Within hybrid DFT (HSE06), BeCuGaSe₃ (space group Cc, #9) is found to have a shortest Be–neighbor distance in the first coordination shell of 2.196 Å and a largest Be–ligand distance in the first coordination shell of 2.283 Å.